* vanadium tungsten carbide (VWC2) in P-6m2, +2.25% [1-100]/[0001] shear strain: PBE (remark: doubtful: it includes the strain energy of another functional's geometry) elastic strain energy 2.425 meV/atom
* zirconium disulfide in P-3m1, ε_biax = -2.25% in the (0001) plane, all other strains zero: LDA (remark: doubtful: it includes the strain energy of another functional's geometry) elastic strain energy 0.109 meV/atom
* titanium vanadium molybdenum silicide (Ti2VMoSi8) in C222, +6.75% [100]/[001] shear strain: PET-MAD-S 1.6 (machine-learned potential) elastic strain energy 26.07 meV/atom, τ 9.583 GPa
* indium gallium nitride (In3GaN4) in P6_3mc, biaxial ε_∥ = -1%, (10-10) plane: LDA elastic strain energy 2.491 meV/atom, average in-plane stress (σ_xx + σ_yy)/2 (tensile > 0) -2.711 GPa
* GeSb2Se2Te2 in R3m, biaxial ε_∥ = -1.6%, (0001) plane: rev-vdW-DF2 elastic strain energy 3.663 meV/atom, average in-plane stress (σ_xx + σ_yy)/2 (tensile > 0) -1.294 GPa
* MgHg2STe2 in Imm2, ε_[100] = +1%, uniaxial: LDA elastic strain energy 0.373 meV/atom, uniaxial stress σ (positive in tension) 0.439 GPa
* SnZnCTe in I2_12_12_1, biaxial ε_∥ = -1%, (001) plane: PET-OMat-S (machine-learned potential) elastic strain energy 1.668 meV/atom, average in-plane stress (σ_xx + σ_yy)/2 (tensile > 0) -1.205 GPa
* zinc sulfide in P3m1, ε_[0001] = -3.6%, uniaxial: Stillinger-Weber (force field) elastic strain energy 6.104 meV/atom, uniaxial stress σ (positive in tension) -2.936 GPa
* rock salt tin antimonide in Fm-3m, biaxial ε_∥ = +2.4%, (001) plane: SevenNet-l3i5 (machine-learned potential) elastic strain energy 11.51 meV/atom, average in-plane stress (σ_xx + σ_yy)/2 (tensile > 0) 2.455 GPa
* Sn2GeSiO8 in Cmmm, biaxial ε_∥ = -1.5%, (010) plane: PBEsol elastic strain energy 10.74 meV/atom, average in-plane stress (σ_xx + σ_yy)/2 (tensile > 0) -10.91 GPa
* YLaCl6 in P-6, +1% biaxial strain in the (0001) plane: PBEsol elastic strain energy 0.223 meV/atom, average in-plane stress (σ_xx + σ_yy)/2 (tensile > 0) 0.399 GPa
* scandium indium nitride (Sc4InN5) in R-3m, biaxial ε_∥ = -0.75%, (0001) plane: PET-OMAD-S (machine-learned potential) elastic strain energy 1.791 meV/atom, average in-plane stress (σ_xx + σ_yy)/2 (tensile > 0) -3.388 GPa
* magnesium indium aluminum oxide (MgInAlO4) in R3m, biaxial ε_∥ = +1.6%, (0001) plane: MACE-MPA-0 (machine-learned potential) elastic strain energy 4.764 meV/atom, average in-plane stress (σ_xx + σ_yy)/2 (tensile > 0) 4.020 GPa
* CrCoS2Br2, 2D form, biaxial in-plane strain ε = -0.5%: PET-OMat-S (machine-learned potential) elastic strain energy 0.425 meV/atom, avg. in-plane σ_2D (tension > 0) -0.514 N/m
* WTeMo2O12 in I4mm, biaxial ε_∥ = +1%, (001) plane: PBE elastic strain energy 4.147 meV/atom, average in-plane stress (σ_xx + σ_yy)/2 (tensile > 0) 5.013 GPa
* Sn2Hf2S7Se in Cm, uniaxially strained by +3% along [001], zero transverse strain: PBEsol elastic strain energy 4.361 meV/atom, uniaxial stress σ (positive in tension) 1.966 GPa
* SiGeO4 in Cmmm, -1.5% biaxial strain in the (001) plane: PET-MAD-S 1.6+D3(BJ) (machine-learned potential) elastic strain energy 5.885 meV/atom, average in-plane stress (σ_xx + σ_yy)/2 (tensile > 0) -7.674 GPa
* MnFe2Ni9 intermetallic in P-3m1, biaxial ε_∥ = +1.5%, (0001) plane: SevenNet-0 (machine-learned potential) elastic strain energy 4.704 meV/atom, average in-plane stress (σ_xx + σ_yy)/2 (tensile > 0) 4.348 GPa
* cinnabar-type mercury telluride, ε_biax = +2.25% in the (0001) plane, all other strains zero: PET-MAD-S 1.6 (machine-learned potential) elastic strain energy 2.593 meV/atom, average in-plane stress (σ_xx + σ_yy)/2 (tensile > 0) 0.505 GPa
* KCsBrI in P4mm, biaxial ε_∥ = +1%, (100) plane: PBEsol elastic strain energy 0.334 meV/atom, average in-plane stress (σ_xx + σ_yy)/2 (tensile > 0) 0.131 GPa
* sphalerite-type cadmium telluride, uniaxially strained by +1% along [111], zero transverse strain: WC elastic strain energy 0.674 meV/atom, uniaxial stress σ (positive in tension) 0.681 GPa
* WSSe, 2D form, biaxial in-plane strain ε = +0.75%: GFN1-xTB (tight binding) elastic strain energy 1.386 meV/atom, avg. in-plane σ_2D (tension > 0) 0.951 N/m
* stannite GaZn2CuS4, ε_[001] = -0.75%, uniaxial: PBEsol elastic strain energy 0.215 meV/atom, uniaxial stress σ (positive in tension) -0.457 GPa
* barium lanthanum zirconium oxide (BaLa2ZrO6) in P2_1/c, ε_[010] = -2%, uniaxial: PBEsol elastic strain energy 1.088 meV/atom, uniaxial stress σ (positive in tension) -0.982 GPa
* tin platinum selenide (SnPtSe4), 2D form, biaxial in-plane strain ε = +1.5%: PBEsol elastic strain energy 4.540 meV/atom, avg. in-plane σ_2D (tension > 0) 1.235 N/m
* cubic BaZrO3 in Pm-3m, -2.4% uniaxial strain along [110], other dimensions held: SevenNet-0 (machine-learned potential) elastic strain energy 7.681 meV/atom, uniaxial stress σ (positive in tension) -6.813 GPa
* trigonal Te in P3221, +1.6% uniaxial strain along [1-100]: PBEsol+D3 elastic strain energy 0.729 meV/atom, uniaxial stress σ (positive in tension) 0.590 GPa
* In3Al4P3As4 in R3m, +0.8% uniaxial strain along [0001]: PBEsol elastic strain energy 0.554 meV/atom, uniaxial stress σ (positive in tension) 0.932 GPa
* strontium lead titanium oxide (SrPbTi2O6) in I4mm, ε_[001] = -1.5%, uniaxial: MACE-MPA-0 (machine-learned potential) elastic strain energy 0.564 meV/atom, uniaxial stress σ (positive in tension) -1.043 GPa
* Al2GaInAsSb3 in Pm, ε_[010] = +2%, uniaxial: r²SCAN elastic strain energy 2.924 meV/atom, uniaxial stress σ (positive in tension) 1.607 GPa
* potassium lithium niobium oxide (KLi4NbO5) in P-1, biaxial ε_∥ = -1.5%, (001) plane: PBEsol elastic strain energy 3.535 meV/atom, average in-plane stress (σ_xx + σ_yy)/2 (tensile > 0) -3.119 GPa
* zirconium titanium oxide (Zr3TiO8) in I-42m, biaxial ε_∥ = +1%, (110) plane: SevenNet-l3i5 (machine-learned potential) elastic strain energy 0.469 meV/atom, average in-plane stress (σ_xx + σ_yy)/2 (tensile > 0) 0.716 GPa